compound  symmetry  functional  result
MnTi4Se8  C2/m, No. 12  r2SCAN meta-GGA  elastic stiffness C44 46.1 GPa; elastic stiffness C55 25.1 GPa; elastic stiffness C66 26.6 GPa; elastic stiffness C15 -0.5 GPa; elastic stiffness C25 -5.6 GPa; elastic stiffness C35 3.3 GPa
CuMg2WO6  P21/c, No. 14  r2SCAN meta-GGA  elastic stiffness C46 -4.5 GPa
Hf2CoNi  Amm2  r2SCAN meta-GGA  elastic stiffness C11 219 GPa; elastic stiffness C12 114 GPa; elastic stiffness C13 144 GPa; elastic stiffness C22 212 GPa; elastic stiffness C23 115 GPa; elastic stiffness C33 242 GPa
K7LiSi8  Pa-3  r2SCAN meta-GGA  elastic stiffness C11 32.0 GPa; elastic stiffness C12 12.9 GPa; elastic stiffness C44 10.5 GPa
La2TiRh4Si3  P-4m2, No. 115  r2SCAN meta-GGA  elastic stiffness C11 217 GPa; elastic stiffness C12 116 GPa; elastic stiffness C13 116 GPa; elastic stiffness C33 191 GPa; elastic stiffness C44 54.1 GPa; elastic stiffness C66 70.0 GPa
Ba2Pd6AgSi  C2/m  r2SCAN meta-GGA  elastic stiffness C11 111 GPa; elastic stiffness C12 62.1 GPa; elastic stiffness C13 58.3 GPa; elastic stiffness C22 119 GPa; elastic stiffness C23 55.4 GPa; elastic stiffness C33 106 GPa
Ag5O2(PO4)2  P-1  r2SCAN meta-GGA  elastic stiffness C11 77.8 GPa; elastic stiffness C12 64.5 GPa; elastic stiffness C13 56.0 GPa; elastic stiffness C22 130 GPa; elastic stiffness C23 63.2 GPa; elastic stiffness C33 116 GPa
barium trisulfide (BaS3)  Aea2, No. 41  r²SCAN+rVV10  elastic stiffness C44 1.6 GPa; elastic stiffness C55 5.4 GPa; elastic stiffness C66 16.1 GPa
zinc orthogermanate (Zn2GeO4)  R-3, No. 148  r2SCAN meta-GGA  elastic stiffness C11 158 GPa; elastic stiffness C12 108 GPa; elastic stiffness C13 87.9 GPa; elastic stiffness C33 225 GPa; elastic stiffness C44 24.5 GPa; elastic stiffness C14 0.5 GPa
HfTi2N3  Immm, No. 71  r2SCAN meta-GGA  elastic stiffness C44 149 GPa; elastic stiffness C55 218 GPa; elastic stiffness C66 156 GPa
Ru2MnAl  P4/mmm, No. 123  r2SCAN meta-GGA  elastic stiffness C11 409 GPa; elastic stiffness C12 90.9 GPa; elastic stiffness C13 151 GPa; elastic stiffness C33 339 GPa; elastic stiffness C44 158 GPa; elastic stiffness C66 103 GPa
ScHfCu2Al4  Amm2  r2SCAN meta-GGA  elastic stiffness C44 66.0 GPa; elastic stiffness C55 42.2 GPa; elastic stiffness C66 107 GPa
Mg2Ag3  Fdd2, No. 43  r2SCAN meta-GGA  elastic stiffness C11 136 GPa; elastic stiffness C12 42.7 GPa; elastic stiffness C13 50.4 GPa; elastic stiffness C22 136 GPa; elastic stiffness C23 49.2 GPa; elastic stiffness C33 121 GPa
ZnGa2Te2Se2  C2  r²SCAN+rVV10  elastic stiffness C11 94.9 GPa; elastic stiffness C12 32.6 GPa; elastic stiffness C13 12.0 GPa; elastic stiffness C22 61.3 GPa; elastic stiffness C23 32.0 GPa; elastic stiffness C33 70.8 GPa
Ca2LaRuC4  C2/m, No. 12  r2SCAN meta-GGA  elastic stiffness C46 12.1 GPa
CaNb2Ir2  I4/mmm, No. 139  r2SCAN meta-GGA  elastic stiffness C11 243 GPa; elastic stiffness C12 126 GPa; elastic stiffness C13 116 GPa; elastic stiffness C33 217 GPa; elastic stiffness C44 46.1 GPa; elastic stiffness C66 68.4 GPa